- TiTa4W3 [P4/mmm], spin-orbit: if heavy: Ziman's formula (on r2SCAN's electron-phonon coupling, with PBEsol's spin-orbit correction) r2SCAN phonon-limited temperature coefficient of resistivity α at 300 K with any correction for spin-orbit coupling 0.358 % per K